| Compound | Symmetry | Case | Method | Surface energy [J/m²] |
|---|---|---|---|---|
| orthorhombic AuY3(010) slab | Pnma | Y termination above YAu | DFT (r2SCAN) | 1.08 |
| monoclinic BiS2(100) slab | P2_1 | Bi termination above S | r2SCAN+rVV10 | 0.56 |
| tetragonal BeSe(100) slab | P4_2/mnm | Be termination above Se | DFT (r2SCAN) | 0.34 |
| CaAs2 | P21/m | (001) surface, ending in As over Ca | DFT (r2SCAN) | 0.69 |
| tetragonal RhCaBN(001) slab | P4/nmm | CaN termination above B | DFT (r2SCAN) | 0.90 |
| L12 IrMn3(110) slab | Pm-3m | half a plane of MnIr termination above 2 Mn | DFT (r2SCAN) | 2.19 |
| Ba3Sc4O9 | R-3 | (01-12) surface, ending in half a plane of BaO over O | DFT (r2SCAN) | 0.94 |
| Bi12TiO20 | I23 | (310) surface, ending in Bi (out of Bi2O3) over half a plane of O, 3 O, half a plane of O, O, BiO3 (out of Bi2O3) and Bi2O | DFT (r2SCAN) | 0.54 |
| monoclinic RuPr3I3(100) slab | P2_1/m | I termination above I and Pr | r2SCAN+rVV10 | 0.30 |
| monoclinic NaZnSO4F(130) slab | C2/c | 2 O termination above OF | DFT (r2SCAN) | 0.52 |
| hexagonal Ge2Sb2Te5(01-11) slab | P-3m1 | half a plane of Te termination above Te and Sb | r2SCAN+rVV10 | 0.46 |
| TmPdAl | Pnma | (101) surface, ending in TmPd over Tm | DFT (r2SCAN) | 1.37 |
| La3Sn | Pm-3m | (110) surface, ending in half a plane of LaSn over 2 La | DFT (r2SCAN) | 0.90 |
| monoclinic CuN2H6Br(110) slab | C2/c | 2 H termination above Br | r2SCAN+rVV10 | 0.24 |
| tetragonal InPdMg2(100) slab | P4/mmm | half a plane of Mg termination above PdIn | DFT (r2SCAN) | 1.08 |
| chalcopyrite BeSiAs2 | I-42d | (110) surface, ending in BeSiAs2 over BeSiAs2 | DFT (r2SCAN) | 1.00 |